Calculated properties

A C atom (bonded to 2 O and C) of intact adsorbed acetic acid on hydroxylated monoclinic ZrO2(-111), with 4.5 bridging OH per nm² (coverage 0.75 per nm²) was studied in r²SCAN ΔSCF on r²SCAN+rVV10 geometries (remark: not checked against measurements; at best metastable, as a reacted form is lower; a bond of the surface opens), where its initial-state part of the C 1s shift (relative to C bonded to 2 O and C in gaseous AcOH) equals 0.31 eV.
Within r²SCAN ΔSCF on r²SCAN+rVV10 geometries, a C atom (in C2F3O2; bonded to 2 O and C) of reacted CF3COOH (split into C2F3O2 (on Al) and H (on O)) on bare alpha-Al2O3 (0001) (coverage 0.73 per nm²) (remark: not checked against measurements; other products may be lower) is found to have an initial-state part of the C 1s shift (relative to C bonded to 2 O and C in gaseous CF3COOH) of -0.38 eV.
Interstitial C next to interstitial H in C [Fd-3m] (charge +1, atom: C with 1 H at 1.01 Å and 3 C at 1.30 to 1.45 Å, part of the defect) was studied in r²SCAN ΔSCF (remark: such values missed their lab check), where its initial-state part of the C 1s shift (relative to the perfect crystal) equals -0.99 eV and its final-state (screening) part of the C 1s shift (relative to the perfect crystal) equals 0.21 eV.
Within r²SCAN ΔSCF on r²SCAN+rVV10 geometries, a C atom (bonded to 2 H and 2 C) of intact adsorbed EtCOOH on adsorbate-free Cu(111) (coverage 1.14 per nm²) (remark: not checked against measurements) is found to have an initial-state part of the C 1s shift (relative to C bonded to 2 H and 2 C in gaseous EtCOOH, after adding the adsorbate-free surface's work function) of 1.12 eV.
Within r²SCAN ΔSCF on r²SCAN+rVV10 geometries, a C atom (bonded to 2 H, C and S) of intact adsorbed BuSH on bare (100) face of TiN (coverage 0.86 per nm²) (remark: not checked against measurements) is found to have an initial-state part of the C 1s shift (relative to C bonded to 2 H, C and S in gaseous BuSH, after adding the adsorbate-free surface's work function) of 0.51 eV.
A C atom (bonded to O and Co; one of 2 alike) of intact adsorbed CoCp(CO)2 on bare Si(100), with buckled dimers (p(2×2)) (coverage 0.85 per nm²) was studied in r²SCAN ΔSCF on r²SCAN+rVV10 geometries (remark: not checked against measurements; partly dissociated, with a bond stretched by over 18%), where its initial-state part of the C 1s shift (relative to C bonded to O and Co in gaseous CoCp(CO)2) equals 1.26 eV.
A C atom (in CHO2; bonded to H and 2 O) of reacted HCOOH (split into CHO2 (on Hf) and H (on O)) on HfO2(-111) (monoclinic, clean surface) (coverage 0.76 per nm²) was studied in r²SCAN ΔSCF on r²SCAN+rVV10 geometries (remark: not checked against measurements; other products may be lower), where its initial-state part of the C 1s shift (relative to C bonded to H and 2 O in gaseous HCOOH) equals 0.62 eV.
A C atom (in C8H10O2Ru; bonded to 2 H, C and Ru; one of 2 alike) of the adsorbed product of the step Ru(dmbd)(CO)3 → Ru(dmbd)(CO)2* + CO* (dmbd = 2,3-dimethylbutadiene) on adsorbate-free Rh(111) (coverage 1.01 per nm²) was studied in r²SCAN ΔSCF on r²SCAN+rVV10 geometries (remark: not checked against measurements; the product may have lower forms), where its initial-state part of the C 1s shift (relative to C bonded to 2 H, C and Ru in gaseous Ru(dmbd)(CO)3, after adding the adsorbate-free surface's work function) equals 0.69 eV.